Formula; System; Theory; Remark; Isotropic ⁴⁷Ti hyperfine coupling a [MHz]; Axial ⁴⁷Ti hyperfine coupling b (A∥ = a + 2b) [MHz]
rutile (titanium dioxide); Os substituting for Ti, charge +2, spin 1, about C2h symmetry, nucleus: Ti with 6 O at 1.84 to 2.09 Å, 3.05 Å from the atom with the most spin, mean of 2 alike; PBEsol on HSE06 geometries; hardly checked against measurements for such a metal; -6.19; -0.75